Computed values

| crystal | symmetry | theory | result |
|---|---|---|---|
| Li5GaO4 | Pbca | r²SCAN shifted to the HSE06 gap | refractive index extrapolated to infinite wavelength 1.66; ε_∞ 2.75; real refractive index (589 nm) 1.68; optical birefringence (λ → ∞) 0.015; 589 nm birefringence 0.016; V-number 46 |
| Rb3GdSi2O7 | P63/mmc | r²SCAN shifted to the HSE06 gap | refractive index extrapolated to infinite wavelength 1.66; ε_∞ 2.75; real refractive index (589 nm) 1.67; optical birefringence (λ → ∞) 0.001; 589 nm birefringence 0.001; V-number 58 |
| sigma-nickel pyrophosphate | - | r²SCAN+U shifted to the HSE06 gap | refractive index extrapolated to infinite wavelength 1.74; ε_∞ 3.03; real refractive index (589 nm) 1.76; optical birefringence (λ → ∞) 0.014; 589 nm birefringence 0.015; V-number 60 |
| SrMgBiH | P4/nmm | r²SCAN shifted to the HSE06 gap+SOC | refractive index extrapolated to infinite wavelength 3.10; ε_∞ 9.61; real refractive index (589 nm) 3.91; optical birefringence (λ → ∞) 0.107; 589 nm birefringence 0.099; absorption threshold for vertical transitions at α = 1 μm⁻¹ 1.47 eV |